Simulation summary

When Mg3Cd3Se2Te4 (P3m1, trigonal) ((0001)-plane biaxial strain: -0.5%) is calculated with hybrid DFT (HSE06), the calculated E_gap is 1.7 eV.
When tetragonal AgInSe2 is calculated with OFR2, the formation energy from the elements is -0.5 eV/atom. In the lab, it shows a formation enthalpy of -241.8 kJ/mol.